First-principles data

The (11-20) surface of ScInN2 (R-3m) (6.5 Å film) was studied in GGA-PBE, where its CBM depth below vacuum equals 3.69 eV. The (10-10) facet of wurtzite CuH (12.2 Å slab) was studied in PBE+D3, where its CBM depth below vacuum equals 3.84 eV. A film, in (001) orientation, of MgS (approx. thickness 10 Å, Ca instead of the outermost Mg) was studied in GGA-PBEsol, where its CBM depth below vacuum equals 2.06 eV. In the lab, In2O3 (Ia-3) shows an electron affinity of 4.45 eV. The (010) surface of In2O3 (Pbcn) (8.3 Å film) was studied in GGA-PBEsol, where its CBM depth below vacuum equals 6.01 eV.